{"compound": "CF3 on amorphous HfO2 with 6.7 OH/nm²", "system": "associative (non-dissociative) adsorption at 0.84 nm⁻²", "method": "r2SCAN+rVV10", "remark": "one small patch, and a learned potential made the glass", "slab deformation energy [eV]": 2.86, "distortion energy of the adsorbate, E_dist,ads [eV]": 0.27, "adsorbate-slab interaction energy, excluding deformation energies [eV]": -3.69, "Ec^nl contribution to E_ads [eV]": -0.28, "change in zero-point vibrational energy on adsorption [eV]": 0.08, "maximum adsorbate vibrational wavenumber (harmonic approximation) [cm-1]": 1275}
{"compound": "atomic O adsorbed on α-cristobalite SiO2(101) with 4.9 single silanols per nm²", "system": "0.61 adsorbates per nm²", "method": "r2SCAN+rVV10", "remark": "at best metastable, as a reacted form is lower in r2SCAN+rVV10; a bond of the surface opens", "slab deformation energy [eV]": 3.61, "adsorbate-slab interaction energy, excluding deformation energies [eV]": -4.77, "Ec^nl contribution to E_ads [eV]": -0.08, "change in zero-point vibrational energy on adsorption [eV]": 0.10, "maximum adsorbate vibrational wavenumber (harmonic approximation) [cm-1]": 968}
{"compound": "N2O adsorbed on clean Ge(100)-(2×2), primitive cell, buckled dimers", "system": "associative (non-dissociative) adsorption at 0.78 nm⁻²", "method": "r2SCAN+rVV10", "remark": "at best metastable, as a reacted form is lower in r2SCAN+rVV10", "slab deformation energy [eV]": 0.00, "distortion energy of the adsorbate, E_dist,ads [eV]": 0.00, "adsorbate-slab interaction energy, excluding deformation energies [eV]": -0.27, "Ec^nl contribution to E_ads [eV]": -0.14, "change in zero-point vibrational energy on adsorption [eV]": 0.01, "maximum adsorbate vibrational wavenumber (harmonic approximation) [cm-1]": 2329}
{"compound": "PCl3(ads) on clean Ir(111)", "system": "associative (non-dissociative) adsorption at 0.98 nm⁻²", "method": "r2SCAN+rVV10", "remark": "at best metastable, as a reacted form is lower in r2SCAN+rVV10", "slab deformation energy [eV]": 0.22, "distortion energy of the adsorbate, E_dist,ads [eV]": 0.00, "adsorbate-slab interaction energy, excluding deformation energies [eV]": -2.53, "Ec^nl contribution to E_ads [eV]": -0.53, "change in zero-point vibrational energy on adsorption [eV]": 0.04, "maximum adsorbate vibrational wavenumber (harmonic approximation) [cm-1]": 534}
{"compound": "H2O on clean amorphous Al2O3", "system": "associative (non-dissociative) adsorption at 0.90 nm⁻²", "method": "r2SCAN+rVV10", "remark": "one small patch, and a learned potential made the glass; at best metastable, as a reacted form is lower in r2SCAN+rVV10", "slab deformation energy [eV]": 0.41, "distortion energy of the adsorbate, E_dist,ads [eV]": 0.03, "adsorbate-slab interaction energy, excluding deformation energies [eV]": -1.78, "Ec^nl contribution to E_ads [eV]": -0.15, "change in zero-point vibrational energy on adsorption [eV]": 0.13, "maximum adsorbate vibrational wavenumber (harmonic approximation) [cm-1]": 3657}
{"compound": "H2/β-Si3N4(0001) adsorption system with site densities of 6.0 per nm² for NH2 and 6.0 per nm² for NH", "system": "associative (non-dissociative) adsorption at 0.67 nm⁻²", "method": "r2SCAN+rVV10", "slab deformation energy [eV]": 0.00, "distortion energy of the adsorbate, E_dist,ads [eV]": 0.00, "adsorbate-slab interaction energy, excluding deformation energies [eV]": -0.06, "Ec^nl contribution to E_ads [eV]": -0.03, "change in zero-point vibrational energy on adsorption [eV]": 0.04, "maximum adsorbate vibrational wavenumber (harmonic approximation) [cm-1]": 4377}
{"compound": "W(CO)6 adsorbate on hexagonal La2O3(0001) bearing 10.0 OH per nm² from hydroxylation", "system": "associative (non-dissociative) adsorption at 0.83 nm⁻²", "method": "r2SCAN+rVV10", "remark": "one of several forms of this termination; the surface is metastable, as it has a lower form; a bond of the surface opens", "slab deformation energy [eV]": 2.67, "distortion energy of the adsorbate, E_dist,ads [eV]": 2.29, "adsorbate-slab interaction energy, excluding deformation energies [eV]": -6.45, "Ec^nl contribution to E_ads [eV]": -0.56}
{"compound": "HNMe2 adsorbed on bare θ-TaN(0001), ending in Ta", "system": "associative (non-dissociative) adsorption at 1.12 nm⁻²", "method": "r2SCAN+rVV10", "remark": "the surface is metastable, as it has a lower form", "slab deformation energy [eV]": 0.14, "distortion energy of the adsorbate, E_dist,ads [eV]": 0.04, "adsorbate-slab interaction energy, excluding deformation energies [eV]": -1.72, "Ec^nl contribution to E_ads [eV]": -0.35}